Computed values

transition-state theory on rev-vdW-DF2//r²SCAN+rVV10 gives the ligand transfer F* + AlCl3 → Cl* + AlFCl2, which hands Cl to a top Si atom (originally bonded to 3 O and 1 F) on amorphous SiO₂ film surface carrying 4.1 fluorine atoms per nm² (1.45 nm² surface cell) (remark: r2SCAN+rVV10 missed its lab check on barriers; a higher saddle may lie on the way; one patch of a glass that a learned potential made; the surface is metastable, as it has a lower form) a log10 of the pseudo-first-order rate constant in s⁻¹ per free site, from the gas at 1 Torr and 150 °C of -3.3, a log10 of the pseudo-first-order rate constant in s⁻¹ per free site, from the gas at 1 Torr and 250 °C of -2.5, a log10 of the pseudo-first-order rate constant in s⁻¹ per free site, from the gas at 1 Torr and 350 °C of -1.9, a log10 of the kinetic constant in s⁻¹ for the adsorbed molecule passing over the barrier at 150 °C of 0.5, a log10 of the kinetic constant in s⁻¹ for the adsorbed molecule passing over the barrier at 250 °C of 2.7 and a log10 of the kinetic constant in s⁻¹ for the adsorbed molecule passing over the barrier at 350 °C of 4.2.